non-crystalline SiO2 with 4.1 surface OH groups per square nanometer, reaction C8H18O3P* + H2O → OctPO3H2 + OH* at a full inhibitor layer of octylphosphonic acid (bound by OctPO3H2 + OH* → PC8H18O3* + H2O; 4.1 per nm²), 1.45 nm² cell, gas at 10 Pa by transition-state theory on ωB97M-V//r2SCAN+rVV10 (remark: r2SCAN+rVV10 missed its lab check on layers' densities and losses; one patch of a glass that a learned potential made; the reference surface relaxed to a lower form; the slab has a lower form) → k_B T² d ln k_des/dT for the gaseous product at 250 °C 1.56 eV, log10 of the desorption rate constant of the gaseous product in s⁻¹ at 250 °C 7.3
non-crystalline HfO2 with 6.7 surface OH groups per square nanometer, reaction C3H4F3S* + H* → CF3C2H4SH at a full inhibitor layer of CF3C2H4SH (bound by CF3C2H4SH + OH* → C3H4SF3* + H2O; 3.3 per nm²), 1.19 nm² cell by transition-state theory on HSE06-D3(BJ)//r2SCAN+rVV10 (remark: r2SCAN+rVV10 missed its lab check on layers' densities and losses; one patch of a glass that a learned potential made) → k_B T² d ln k_des/dT for the gaseous product at 250 °C 1.41 eV, log10 of the desorption rate constant of the gaseous product in s⁻¹ at 250 °C 4.8
Mo(PhEt)2-exposed amorphous Al2O3 (7.2 OH·nm⁻²) carrying O-Mo(PhEt)(PhEt·H)* from reaction with O-H*, reaction Mo(PhEt)(PhEt·H)* + H2 → MoH(PhEt)* + PhEt·H2, 2.22 nm² cell, gas at 10 Pa by transition-state theory on optB88-vdW//r2SCAN+rVV10 (remark: not checked against measurements; one patch of a glass that a learned potential made; the slab has a lower form; with estimated vibrations) → k_B T² d ln k_des/dT for the gaseous product at 250 °C 1.28 eV, log10 of the desorption rate constant of the gaseous product in s⁻¹ at 250 °C 7.2
amorphous Si3N4 with 4.3 NH2 and 4.3 NH per nm², carrying the product of N-H* + Ru(dmpd)2 → N-Ru(dmpd)* + Hdmpd, reaction Ru(dmpd)* + H2 → RuH* + Hdmpd, 1.16 nm² cell, gas at 10 Pa by transition-state theory on r2SCAN+rVV10 (remark: not checked against measurements; its edge-sharing tetrahedra may be unusually reactive; one patch of a glass that a learned potential made; the precursor's own reaction is doubtful; the slab has a lower form) → k_B T² d ln k_des/dT for the gaseous product at 250 °C 2.20 eV, log10 A (s⁻¹) for desorption of the gaseous product at 250 °C 20.0, log10 of the desorption rate constant of the gaseous product in s⁻¹ at 250 °C -1.2